Within G0W0 from r²SCAN (with r²SCAN's spin-orbit coupling added), CsLi(N3)2 (space group Cmcm) is found to have a calculated lowest direct energy gap at the G0W0 level including spin–orbit interaction of 6.87 eV and a calculated G₀W₀+SOC gap difference E$_g$(direct) − E$_g$(fundamental) of 0.06 eV. potassium calcium iodide (space group R3c) was studied in G0W0 from r²SCAN (with r²SCAN's spin-orbit coupling added), where its calculated lowest direct energy gap at the G0W0 level including spin–orbit interaction equals 6.27 eV and its calculated G₀W₀+SOC gap difference E$_g$(direct) − E$_g$(fundamental) equals 0.00 eV. InPS$_4$ (space group I$\bar{4}$) was studied in G0W0 from r²SCAN (with r²SCAN's spin-orbit coupling added), where its calculated lowest direct energy gap at the G0W0 level including spin–orbit interaction equals 4.09 eV and its calculated G₀W₀+SOC gap difference E$_g$(direct) − E$_g$(fundamental) equals 0.19 eV. ilmenite sodium bismuthate (space group R$\bar{3}$) was studied in G0W0 from r²SCAN (with r²SCAN's spin-orbit coupling added), where its calculated lowest direct energy gap at the G0W0 level including spin–orbit interaction equals 3.21 eV and its calculated G₀W₀+SOC gap difference E$_g$(direct) − E$_g$(fundamental) equals 0.15 eV. Within G0W0 from r²SCAN (with r²SCAN's spin-orbit coupling added), Na$_2$LiAuTe$_2$ (space group Pmc2$_1$) is found to have a calculated lowest direct energy gap at the G0W0 level including spin–orbit interaction of 1.84 eV and a calculated G₀W₀+SOC gap difference E$_g$(direct) − E$_g$(fundamental) of 0.00 eV. calcium cyanamide (space group R$\bar{3}$m) was studied in G0W0 from r²SCAN, where its calculated lowest direct energy gap at the G0W0 level including spin–orbit interaction equals 6.67 eV and its calculated G₀W₀+SOC gap difference E$_g$(direct) − E$_g$(fundamental) equals 0.70 eV. Cs$_2$LiVO$_4$ (space group Cmc2$_1$) was studied in G0W0 from r²SCAN (with r²SCAN's spin-orbit coupling added), where its calculated lowest direct energy gap at the G0W0 level including spin–orbit interaction equals 6.84 eV and its calculated G₀W₀+SOC gap difference E$_g$(direct) − E$_g$(fundamental) equals 0.08 eV. Tl3(BH4)Br2 (space group Cmcm) was studied in G0W0 from r²SCAN (with r²SCAN's spin-orbit coupling added), where its calculated lowest direct energy gap at the G0W0 level including spin–orbit interaction equals 3.98 eV and its calculated G₀W₀+SOC gap difference E$_g$(direct) − E$_g$(fundamental) equals 0.10 eV.